{"formula": "wurtzite SiC", "case": "starting from the wurtzite structure", "xc": "PBE", "energy relative to the R3m structure [meV/atom]": 3.31}